Formula  Space group  Functional  Heat of formation [eV/atom]
Mg₂ZnS₂Te  Cmc2₁  DFT (PBEsol)  -1.02